Computed values

- diamond cubic Si in Fd-3m, Au on Si's site next to interstitial Mn, charge +1, spin 3/2, about C3v symmetry, nucleus: Si with 4 Si at 2.35 to 2.42 Å and 1 Mn at 2.77 Å, 2.77 Å from the atom with the most spin, mean of 3 alike: HSE (remark: may be spin-contaminated; sensitive to the k-mesh; the isotropic part lacks core polarization) principal ²⁹Si hyperfine value (smallest in size) -3.55 MHz, principal ²⁹Si hyperfine value (middle in size) -4.24 MHz, principal ²⁹Si hyperfine value (largest in size) -8.08 MHz